Q: What does HSE06 hybrid DFT give for Heusler HfNi2Al [Fm-3m]?
A: The density of states within about 0.4 eV of the Fermi energy is 0.494 states/eV per atom.

Q: What does DFT (PBEsol) give for the neutral V_La defect in orthorhombic La2Ni2Zn [Immm, orthorhombic] (30-atom host supercell)?
A: The density of states within about 0.4 eV of the Fermi energy is 0.795 states/eV per atom.

Q: What does HISS give for the N_C defect (next to 5 Ti and 1 V) in tetragonal C3Ti2V [I4/mmm, tetragonal] (with 16.7% nitrogen)?
A: The density of states within about 0.4 eV of the Fermi energy is 0.296 states/eV per atom.

Task: estimate the DFT (PBEsol) result for a neutral H interstitial in TiAu [P4/mmm] (32-atom cell).
Answer: density of states within about 0.4 eV of the Fermi energy 1.145 states/eV per atom

Q: What does vdW-DF-cx give for tetragonal Si2Ta2Ti [P4/mbm, tetragonal]?
A: The density of states within about 0.4 eV of the Fermi energy is 0.359 states/eV per atom.

Task: estimate the r2SCAN meta-GGA result for Ga substituting for Si in Y3FeAl3Si2 [P-62m] (1 in 6).
Answer: density of states within about 0.4 eV of the Fermi energy 0.501 states/eV per atom

Task: estimate the WC result for the Sn_Mg defect in monoclinic Au3CuMg [C2/c, monoclinic] (1 out of 6).
Answer: density of states within about 0.4 eV of the Fermi energy 0.281 states/eV per atom

Task: estimate the WC result for the Cu_Rh defect (13-fold site) in tetragonal Al2MoRh3 [P4/mmm, tetragonal] (1 out of 12).
Answer: density of states within about 0.4 eV of the Fermi energy 0.451 states/eV per atom